At the r2SCAN level, YOs3B2 [P6/mmm] shows a density of 14.16 g/cm³, a mean distance to the nearest neighbour of 2.335 Å, a lattice constant a of 5.524 Å, a lattice constant c of 3.024 Å and a mean distance from the Os site to its 4 nearest neighbours of 2.197 Å. According to GAM, MgTa2B6 [P6/mmm] has an elastic constant C33 of 561.4 GPa, an elastic constant C44 of 332.6 GPa, a Poisson's ratio (Hill average) of 0.126, a longitudinal speed of sound in a polycrystal of 8.571 km/s, a transverse speed of sound in a polycrystal of 5.607 km/s and an elastic Debye temperature of 889.8 K. According to r2SCAN+SOC, Sc2Y2GaN5 [R-3m, #166] (remark: doubtful: it includes the strain energy of another functional's geometry) has a formation energy of -1.61 eV per atom. According to r2SCAN+D3(BJ), C10H4Br4N2 [Cc, #9] has a shortest distance from Br to its first shell of neighbours of 1.900 Å and a longest distance from Br to its first shell of neighbours of 1.908 Å. According to r2SCAN, Ta6FeBi2 [P-62m, #189] has a density of states within about 0.2 eV of the Fermi level of 0.610 states/eV per atom. At the mBEEF level, zincblende MgSe [F-43m, #216] shows a hole mass (harmonic mean over directions) of 0.630 m_e. At the HSE03 level, PtPdSi4 [R-3m] shows a density of states within about 0.2 eV of the Fermi level of 0.275 states/eV per atom. At the WC level, D022 NbAl3 (+2.25% [100]/[001] shear strain) shows a density of states within about 0.2 eV of the Fermi level of 0.164 states/eV per atom and a mean Fermi velocity of 2.882 10⁵ m/s. At the r2SCAN level, LiAg3 [Pm-3m, #221] shows a volume of 16.6 Å³ per atom. According to MS2, D019 V3Sn ((0001) biaxial strain, ε_∥ = -1.5%, ε_⊥ = 0) has a density of states within about 0.2 eV of the Fermi level of 1.116 states/eV per atom. At the PBEsol level, ordered La2Ru2Al0.5Ga0.5 [C2, #5] ((100) biaxial strain, ε_∥ = +2.4%, ε_⊥ = 0) shows a density of states within about 0.2 eV of the Fermi level of 0.614 states/eV per atom, an energy relative to the unstrained cell of 14.94 meV/atom and a mean in-plane stress, positive in tension of 4.444 GPa. According to r2SCAN+rVV10, Sb4S3 [R-3m] (-1% biaxial strain in the (0001) plane) has an energy relative to the unstrained cell of 1.039 meV/atom and a mean in-plane stress, positive in tension of -0.687 GPa. According to optB88-vdW, C7H10NO5P [P-1, #2] has an electron effective mass of 3.01 electron masses. According to PBEsol, TiV2CrC4 [R3m, #160] (+0.75% (0001) biaxial strain) has a density of states within about 0.2 eV of the Fermi level of 0.529 states/eV per atom, an energy relative to the unstrained cell of 1.973 meV/atom and a mean in-plane stress, positive in tension of 4.554 GPa. At the MACE-MPA-0 (machine-learned potential) level, In2B3NSb4 [R3m, #160] (remark: without LO-TO splitting) shows a highest zone-center phonon of 966 cm⁻¹. At the r2SCAN level, Sc4AlC2Pb [P-6m2, #187] shows an elastic constant C33 of 197.3 GPa, an elastic constant C44 of 55.44 GPa, a Poisson's ratio (Hill average) of 0.214, a longitudinal speed of sound in a polycrystal of 6.051 km/s, a transverse speed of sound in a polycrystal of 3.651 km/s and an elastic Debye temperature of 456.7 K. At the PBEsol+DMFT level, MoMnNi2 [I4/mmm, #139] shows a largest lasting moment of a d shell in the paramagnet of 1.879 μB, a largest instantaneous moment of a d shell of 2.652 μB and a mass enhancement of the quasiparticles of 3.024. At the SevenNet-0+D3(BJ) (machine-learned potential) level, CAl4Br6O [R3m, #160] shows a lowest optical phonon at the zone centre (negative if imaginary) of -98.48 cm⁻¹. At the EAM (force field) level, Fe3Co4Ni5 [Pmm2, #25] (+1.5% (001) biaxial strain) shows an energy relative to the unstrained cell of 1.630 meV/atom and a mean in-plane stress, positive in tension of 1.450 GPa. According to HSE06, Nb3Ga2 [P4/mbm, #127] has a calculated band gap of 0.00 eV. At the PET-OMat-S (machine-learned potential) level, LiTi2C [R-3m, #166] shows an elastic constant C44 of 10.87 GPa and a Poisson's ratio (Hill average) of 0.265. According to DD-RSH-CAM, HfZr2SiC4 [P3m1] has a calculated smallest direct gap of 1.548 eV. At the r2SCAN level, Li2HgSiSe3Te [Cc, #9] shows a hole mass (harmonic mean over directions) of 0.669 m_e and an energy relative to the Cm order of 0.805 meV/atom. According to Stillinger-Weber (force field), ordered Cd0.5Hg0.5Se0.25Te0.75 [P3m1, #156] has a lowest optical phonon at the zone centre (negative if imaginary) of 29.60 cm⁻¹. According to HSE06, zinc-blende TiC [F-43m] (remark: doubtful: it includes the strain energy of another functional's geometry) has an energy relative to the rocksalt structure of 715.9 meV/atom. At the HSEsol level, CaCoNiGe2 [I-4m2, #119] (-2% (001) biaxial strain) shows a magnetic moment of 0.23 μB per atom. According to PET-OMat-S (machine-learned potential), Ba5Cd [C2/m, #12] has a lowest optical phonon at the zone centre (negative if imaginary) of 27.16 cm⁻¹. At the r2SCAN level, V3Pd2Pt [P4/mmm, #123] shows a calculated band gap of 0.00 eV. At the OFR2 level, MnAl6Ge2 [P-62m, #189] shows a volume of 15.7 Å³ per atom. According to r2SCAN, NbAl2 [P6_422, #181] has a volume of 16.8 Å³ per atom. At the r2SCAN level, Mn6FeInO2 [Fm-3m, #225] (-1.2% (001) biaxial strain) shows a calculated band gap of 0.00 eV. At the HSE06+D3 level, HRhS2 [Pmn2_1, #31] (-1.6% (010) biaxial strain) shows a longest distance from Rh to its first shell of neighbours of 2.361 Å and a strain normal to the (010) plane of 1.972 %.